DFT results

Sr2PdAu4Sn3 (space group #115) | DFT (r2SCAN) | width of the hyperbolic frequency range 0.00 eV | average imaginary part of the interband relative permittivity (800–2500 nm) 28
Zn8Ga6Al (space group #148) | DFT (r2SCAN) | 400–700 nm absorption cross section per volume of a sphere in water in the small-particle limit 4.1 μm²/μm³ | 700–1350 nm absorption cross section per volume of a sphere in water in the small-particle limit 1.3 μm²/μm³